Computed values

At the RPBE level, interstitial O at the (10 9̄ 1̄ 7)/(5 1̄1 6 7) asymmetric grain boundary (22°) of hcp Ru (position 11 in the MLIP stability order of 136 sites (most stable = 1), coverage of 0.84 solute atoms per nm²) (remark: not checked against measurements; the solute changed the boundary's structure) shows a segregation energy from its most stable site in bulk Ru (negative if bound) of -2.00 eV.

At the rev-vdW-DF2 with HSE06 band edges level, a lithium interstitial in diamond-cubic Ge (Δμi = 0 for all elements, relative to the elemental phases) (remark: an unsure finite-size correction; a lower state may be missing; not checked against measurements) shows a formation energy with Fermi level in mid gap of 0.03 eV and a most stable charge with Fermi level in mid gap of 1 e.

At the ωB97M-V/SMD//B3LYP-D4 level, the aqueous cleavage of the Mo-O bond of MoO2(OH)-OMoO2OH (a cluster model of MoO3) by NH2OH (by its O) (3 further explicit waters, etchant at 1 mol/L, a path on which the metal first binds the new group) (remark: this method missed its lab check; rough, as its top isn't a saddle; the metal has fewer neighbors than in many solids, so may react far more easily than its film; the metal may hold too few waters; ωB97M-V's barriers on metals are below measured ones; forms with a further bridge, which can be much lower, were left out) shows a gas-phase electronic part of the Gibbs energy barrier at 25 °C of 24.6 kJ/mol, a continuum solvation part of the Gibbs energy barrier at 25 °C of 21.2 kJ/mol, a zero-point part of the Gibbs energy barrier at 25 °C of -2.8 kJ/mol, a thermal enthalpy part of the Gibbs energy barrier at 25 °C of -0.3 kJ/mol and an entropic (-TΔS) part of the Gibbs energy barrier at 25 °C of 0.7 kJ/mol.

At the DD-PBE0 on HSE06 geometries level, arsenic on the silicon site complexed with phosphorus on the silicon site in α-quartz O₂Si (charge -1, spin 1/2, about C1 symmetry, nucleus: Si with 4 O at 1.59 to 1.63 Å, 3.11 Å from the atom with the most spin) (remark: this charge is never the stable one) shows a net spin on the atom (in its Voronoi cell) of 0.004 electrons.

According to r2SCAN-D4/SMD//B3LYP-D4, the aqueous cleavage of the W-O bond of WO2(OH)-OWO2OH (a cluster model of WO3) by HF2⁻ with NH4⁺ (3 further explicit waters, etchant at 1 mol/L, its parts already together, a path on which the metal first binds the new group) (remark: this method missed its lab check; the metal has fewer neighbors than in many solids, so may react far more easily than its film; the metal may hold too few waters; ωB97M-V's barriers on metals are below measured ones; forms with a further bridge, which can be much lower, were left out) has a Gibbs energy barrier at 25 °C (largest rise from the reactants or any minimum reached first) of 48.5 kJ/mol and a log10 of the Eyring rate per bond in s⁻¹ (25 °C, 1 mol/L of preassociated etchant) of 4.3.

At the RPBE level, the Si vacancy on Si-terminated C40 TaSi2(10-10) (top atoms shifted to the lowest form found in the cut's own cell) (remark: not checked against measurements; a lower form of the defect may exist; this form of the face wouldn't be stable in equilibrium) shows an effective formation energy (against the bulk, stoichiometric crystal at 300 °C) of 0.24 eV.

At the PBE0-D3(BJ)/SMD//B3LYP-D4 level, H₃O⁺-mediated hydrolytic cleavage of the Si–Si bond in the silicon model cluster Si(OH)₃-SiH₃ in aqueous acid (extra explicit waters: 3, etchant: 1 M, mechanism: associative) (remark: this method missed its lab check; probably too high, as the hydronium must stay beside the bond) shows a Gibbs energy of the reactant complex relative to the separated reactants (25 °C) of 21.8 kJ/mol, a Gibbs energy of the first transition state relative to the separated reactants (Si-O forms and H transfer, 25 °C) of 83.7 kJ/mol, a Gibbs energy of the intermediate relative to the separated reactants (adduct, 25 °C) of 79.4 kJ/mol, a Gibbs energy of the second transition state relative to the separated reactants (Si-Si breaks and 3 H transfers, 25 °C) of 138.2 kJ/mol and a Gibbs energy of the product complex relative to the separated reactants (25 °C) of -55.0 kJ/mol.

According to DFT-HSE06, a chlorine interstitial in B3 AlAs (at the energy minimum of the migration path) (remark: not checked against measurements) has a lowest principal value of the elastic dipole (positive if it expands the crystal) (charge +1, Fermi level at the valence band top) of 5.3 eV, a middle principal value of the elastic dipole (positive if it expands the crystal) (charge +1, Fermi level at the valence band top) of 6.1 eV and a highest principal value of the elastic dipole (positive if it expands the crystal) (charge +1, Fermi level at the valence band top) of 20.3 eV.